DFT results

Task: estimate the r2SCAN result for Rh2IrSn4 (space group C2/m).
Answer: ΔHf -0.36 eV atom⁻¹

Q: What does r2SCAN+rVV10 give for rubidium lithium ruthenium chloride (Rb2LiRuCl6) (space group P-3m1, No. 164)?
A: The cell volume per atom is 24.4 Å³/atom.